Q: What does r2SCAN+rVV10 give for the reaction Cl(surface) + HF(g) → F(surface) + HCl(g) on Cl-passivated Si(111) (one Cl per top Si atom) in which 0.9 Cl/nm² have been swapped for F (1.15 nm² slab cell) (remark: this method missed its lab check on metals)?
A: The mean reaction energy (from zero up to this coverage) is -0.18 eV.

Q: What does harmonic transition-state theory on r2SCAN+rVV10//rev-vdW-DF2 give for the reaction Mo(N(CH3)2)4* + O* → Mo(CH3NCH2)(N(CH3)2)3* + OH* on Mo(111) (remark: the same calculation in rev-vdW-DF2 missed its lab check on barriers)?
A: The log10 of the forward rate constant in s⁻¹ (200 °C, per site at unit coverages) is 7.2, the log10 of the forward rate constant in s⁻¹ (300 °C, per site at unit coverages) is 8.1, the log10 of the forward rate constant in s⁻¹ (400 °C, per site at unit coverages) is 8.8 and the log10 of the backward rate constant in s⁻¹ (300 °C, per site at unit coverages) is 3.2.

Q: What does PBE0-D3(BJ)/SMD//B3LYP-D4 give for Ge-Si bond breaking by H2O in the water-solvated Ge(OH)₃-SiH₃ cluster model of SiGe (extra explicit H2O: 3, medium: pure water, mechanism: associative) (remark: this method missed its lab check)?
A: The Gibbs energy of the reactant complex relative to the separated reactants (25 °C) is 9.0 kJ/mol, the Gibbs energy of the first intermediate relative to the separated reactants (adduct, 25 °C) is 80.0 kJ/mol, the Gibbs energy of the second transition state relative to the separated reactants (Ge-Si breaks, 25 °C) is 162.8 kJ/mol, the Gibbs energy of the second intermediate relative to the separated reactants (with the bond broken and a new group on the center, 25 °C) is 156.0 kJ/mol and the Gibbs energy of the product complex relative to the separated reactants (25 °C) is 5.2 kJ/mol.

Q: What does PBEsol give for randomly distributed O interstitials in platinum monosilicide [Pnma, orthorhombic] (c = 6.0/100 per lattice site) (remark: the perfect host distorts too; many defects may have changed form on relaxing)?
A: The density is 12.0 g/cm³ and the volume change from the perfect crystal with as many sites (uncertain by 0.5 points or more) is 4.6 %.

Q: What does ωB97M-V//ωB97X-D3(BJ) give for dissociative electron ionisation of an isolated RuClBr₃ molecule giving neutral RuClBr₂, Br⁺ and 2 outgoing electrons (remark: not checked against measurements)?
A: The thermochemical threshold energy at 0 K is 13.55 eV.

Q: What does r²SCAN give for Mo_Zr in ferroelectric orthorhombic zirconium oxide?
A: The distance from the Mo atom to its nearest neighbour, O (charge -4) is 2.10 Å and the displacement of the Mo atom from the lattice site (charge -4) is 0.72 Å.

Task: estimate the r2SCAN+rVV10 result for the reaction Si-CH3 + H2O → Si-OH + CH4 of one molecule with one Si-CH3 bond in organosilicate glass (SiCOH) with CH3/Si = 1/3 (Si₃₀C₁₀O₅₅H₃₀ model) (mean from a sample of 3 typical bonds) (remark: this method missed its lab check on reaction energies; the glass is a bond-switching model).
Answer: reaction energy (from the free gas and the empty glass, with the by-product removed to the gas, negative if favourable) -1.14 eV

Task: estimate the TASK result for O vacancy near the amorphous HfO₂/amorphous InGaZn₄O₇ interface (2.7 angstroms inside the InGaZn₄O₇ (amorphous) from interface 1) (remark: one site in one model; a metastable level in HSE06; the glass itself may hold the carrier; the same calculation in HSE06 missed its lab check).
Answer: transition level above valence band of amorphous InGaZn4O7 (+1/0) 1.30 eV